Task: estimate the HSE result for interstitial H next to interstitial H in monoclinic HfO2 [P21/c] (charge -1, spin 1/2, about Ci symmetry, nucleus: Hf with 7 O at 2.04 to 2.25 Å, 4.39 Å from the atom with the most spin, mean of 2 alike) (remark: hardly checked against measurements for such a metal; this charge is never the stable one; the orbital term is left out, and may be large; the isotropic part lacks core polarization).
Answer: principal ¹⁷⁷Hf hyperfine value (smallest in size) 16.2 MHz, principal ¹⁷⁷Hf hyperfine value (middle in size) 16.4 MHz and principal ¹⁷⁷Hf hyperfine value (largest in size) 17.5 MHz